Simulation summary

LaPt3Au (Imm2) was studied in PBEsol, where its transverse speed of sound in a polycrystal equals 1.147 km/s and its elastic Debye temperature equals 145.1 K.
Li4BaBiSb (P2/m) was studied in PET-OMAD-S+D3(BJ) (machine-learned potential), where its transverse speed of sound in a polycrystal equals 2.139 km/s and its elastic Debye temperature equals 247.4 K.
Within PBEsol, Ba2Ge2AsP3 (C2) is found to have a transverse speed of sound in a polycrystal of 2.148 km/s and an elastic Debye temperature of 241.7 K.
Ta5VCr2 (I4/mmm) was studied in MACE-MPA-0 (machine-learned potential), where its transverse speed of sound in a polycrystal equals 2.207 km/s and its elastic Debye temperature equals 293.4 K.
Mg8Pt4Pd2ZnIn (P2/m) was studied in PET-MAD-S 1.6 (machine-learned potential), where its transverse speed of sound in a polycrystal equals 1.777 km/s and its elastic Debye temperature equals 235.0 K.
Within PET-OMAD-S (machine-learned potential), Hf7TiSn4 (C2/m) is found to have a transverse speed of sound in a polycrystal of 2.052 km/s and an elastic Debye temperature of 249.4 K.
Cu4In2SnBi (Pmm2) was studied in MACE-MPA-0 (machine-learned potential), where its transverse speed of sound in a polycrystal equals 1.506 km/s and its elastic Debye temperature equals 186.5 K.
Within MACE-MPA-0 (machine-learned potential), V6Pd3NiAg2 (C2/m) is found to have a transverse speed of sound in a polycrystal of 2.666 km/s and an elastic Debye temperature of 367.1 K.